Computed values

r2SCAN meta-GGA gives the (011) surface plane of CoCaB$_2$ (space group Pnma, No. 62) an E$_{vac}$ − E$_F$ of 1.67 eV.

r2SCAN meta-GGA predicts that the (21$\bar{3}$0) surface plane of FeMn$_2$N$_3$ (space group P6$_3$/mmc, No. 194) has an E$_{vac}$ − E$_F$ of 4.18 eV.

r2SCAN meta-GGA gives the (110) surface plane of Mg$_5$Y$_6$Si$_4$ (space group Immm, No. 71) an E$_{vac}$ − E$_F$ of 3.61 eV.

r2SCAN meta-GGA predicts that the (011) surface of ZrCo2Si2 (space group Pbcm) has an E$_{vac}$ − E$_F$ of 4.25 eV.